DFT results

With PBEsol ΔSCF on r2SCAN+rVV10 geometries, we obtain for a surface Ni atom (bonded to H and 5 Si, and to Si of the adsorbate; 0.2 Å above the adsorbate-free surface's top heavy atom) beside intact adsorbed SiH3 on clean NiSi(010) slab (Miller indices referred to the Pnma cell with b shortest) (surface concentration Γ = 0.89 nm⁻²) (remark: its lab check passed, but had no case like this; the thin slab distorts; the surface is metastable, as it has a lower form; at best metastable, as a reacted form is lower) a binding energy offset of the nickel 2p3/2 photoemission peak from the substrate's own peak of -0.51 eV.